Computed values

formula & symmetry & functional & elastic-constant Debye temperature T$_{D}$ [K] \\
\hline
monoclinic lanthanum dititanate & C2/m, No. 12 & PBEsol & 312.4 \\
Cu4ZnAl & C2/m & PBEsol & 342.6 \\
cubic Sn$_{2}$Ni & Fm$\bar{3}$m, No. 225 & PBEsol & 254.4 \\
triclinic AlRbBr$_{6}$ & P1, No. 1 & HSE06 & 63.55 \\